Computed values

crystal & system & functional & remark & result \\
\hline
interstitial La atom in a-SiOₓ (x = 1.5) & charge state +2, EF at midgap, averaged over the lowest-energy site of each cell & PBEsol on r2SCAN geometries & not checked against measurements; the glass is a bond-switching model; the glass settled further in some cells & formation energy in the La-rich limit (bulk La reference) 1.12 eV; formation energy with μ_La set to the energy of an isolated La atom -3.62 eV \\
outward diffusion of O at the Al-terminated Al3Ti(110) surface & the most weakly bound atom of an adsorbed layer of 10.0 O atoms/nm² (7 per cell), with the others left on the surface, from its most stable site up to 2.15 Å deep to that on the surface & rev-vdW-DF2 + harmonic transition-state theory & not checked against measurements; the layer reconstructs the surface, and other reconstructions may be lower; metastable, as a structure with another adatom moved lies lower; rough, as the saddle is mainly a motion of other atoms & base-10 logarithm of the rate constant in s⁻¹ at 200 °C 6.3; base-10 logarithm of the rate constant in s⁻¹ at 300 °C 7.4; base-10 logarithm of the rate constant in s⁻¹ at 400 °C 8.2 \\
clean Ru(0001) & trihydrido(trimethylamine)aluminium adsorbed, 1.01 nm² supercell & RPBE//r2SCAN+rVV10 & not checked against measurements & adsorption energy for molecular (undissociated) adsorption, negative if favorable -2.95 eV \\
gas-phase oxidative addition Rh(C2H4)Cp + SiH2Cl2 → Rh(SiH2Cl)(C2H4)CpCl & - & ωB97X-D3(BJ) & - & internuclear distance R(Si-Cl) of the ruptured bond in the reaction product 2.69 Å; Mayer bond order of the broken Si-Cl bond in the product 0.22; Rh-Si distance in the product (new bond) 2.31 Å; Mayer bond index for the Rh-Si bond formed in the product 0.79; Rh-Cl distance in the product (new bond) 2.34 Å; Mayer bond index for the Rh-Cl bond formed in the product 0.76 \\